Calculated properties

Within ωB97M-V/SMD//B3LYP-D4, the second transition state in the aqueous cleavage of the Si-N bond of Si(NH2)2(OH)-NH2 (a cluster model of silicon nitride) by two HF (3 further explicit waters, etchant at 1 mol/L, its parts already together, associative path; at this point: H transfer) is found to have a Si-N WBO (bond to leaving group) of 0.42, an IAO net charge q(Si) of the central atom of 1.84 e and a leaving N atom charge (IAO) of -0.77 e.

Within HSE06 on r2SCAN geometries, an O atom (bonded to 2 Ga; 3.19 Å from the defect) at interstitial H (charge -1; as a hydroxyl; nearest metals Ga at 2.3 Å, Ga at 2.5 Å, Ga at 2.6 Å, Ga at 2.7 Å and Ga at 2.7 Å) in amorphous In-Ga oxide (In:Ga = 1:5) (remark: such values missed their lab check; a learned potential made the glass; metals trap two of the electrons, and in HSE06 such forms are almost never as stable as charge +1; includes a lasting rearrangement of the glass) is found to have a ¹⁷O quadrupolar coupling constant C_Q of 5.93 MHz.